DFT results

| Formula | System | Method | Remark | Result |
|---|---|---|---|---|
| corundum (aluminum(III) oxide) | Os_Al defect, charge +3, spin 1, about C1 symmetry, nucleus: Al with 6 O at 1.78 to 2.17 Å, 2.92 Å from the atom with the most spin | hybrid DFT (HSE06) | - | ²⁷Al C_Q -4.82 MHz; electric field gradient asymmetry parameter 0.34; spin density integrated over the atom's Voronoi cell 0.004 electrons; s-projected spin magnetization within the atom's PAW sphere 0.001 electrons; site-projected net spin of p character (PAW sphere) 0.002 electrons |
| wurtzite aluminium nitride | W_Al defect, charge -1, spin 2, about Cs symmetry, nucleus: Al with 4 N at 1.85 to 1.90 Å, 3.17 Å from the atom with the most spin, mean of 2 alike | DD-PBE0 on HSE06 geometries | sensitive to the k-mesh; the sign means little, as η is near 1 | ²⁷Al C_Q 3.29 MHz |